Calculated properties

## strontium indium gallium arsenide (SrInGaAs$_{2}$) (space group P6$_{3}$mc), (10$\bar{1}$0) slab
r2SCAN meta-GGA results
surface energy: 0.64 J/m2